First-principles data

Calculations on Ag$_{3}$As (#139) with r²SCAN yield an average Ag Bader charge of 0.12 e and an average As Bader charge of -0.35 e.
With r²SCAN+rVV10, we obtain for Rb$_{3}$Ac$_{2}$ScS$_{6}$ (#12) an average Rb Bader charge of 0.80 e, an average Sc Bader charge of 1.92 e, an average Ac Bader charge of 2.05 e and an average S Bader charge of -1.40 e.